Sc on Mg's site next to a vacancy of Mg in MgO (Fm-3m) (in its lowest form at each charge) was studied in HSE (remark: the supercell may bias an open shell's anisotropy; not checked against measurements), where its lowest principal value of the elastic dipole (positive if it expands the crystal) (charge 0) equals 3.6 eV, its middle principal value of the elastic dipole (positive if it expands the crystal) (charge 0) equals 5.5 eV and its highest principal value of the elastic dipole (positive if it expands the crystal) (charge 0) equals 6.3 eV.